DFT results

Calculations on a nearest-neighbor La_Zr–La_Zr pair in monoclinic zirconia (charge -1, spin 1/2, about C1 symmetry, nucleus: La with 7 O at 2.21 to 2.54 Å, part of the defect, 2.54 Å from the atom with the most spin) with HSE06 (remark: this charge is never the stable one; the isotropic part lacks core polarization) yield a ¹³⁹La A-tensor principal component (smallest in magnitude) of 6.63 MHz, a principal ¹³⁹La hyperfine coupling of second-largest magnitude of 7.24 MHz and a ¹³⁹La A-tensor principal component (largest in magnitude) of 48.8 MHz.
With HSE06, we obtain for a nearest-neighbor N_O–Ge_La pair in hexagonal lanthanum oxide (P-3m1) (charge +1, spin 1/2, on the O site with 4 La at a mean 2.39 Å, about C1 symmetry, nucleus: La with 6 O at 2.33 to 2.64 Å and 1 N at 3.26 Å, 3.26 Å from the atom with the most spin) (remark: this charge is never the stable one; the isotropic part lacks core polarization) a ¹³⁹La A-tensor principal component (smallest in magnitude) of -3.84 MHz, a principal ¹³⁹La hyperfine coupling of second-largest magnitude of -6.42 MHz and a ¹³⁹La A-tensor principal component (largest in magnitude) of -6.55 MHz.